First-principles data

## PtNi$_2$CuAl$_2$ [P4mm, #99], (110) surface plane, 6.2 Å thin film
r2SCAN results
remark: doubtful
density of states within about 0.2 eV of the Fermi level: 0.620 states/eV per atom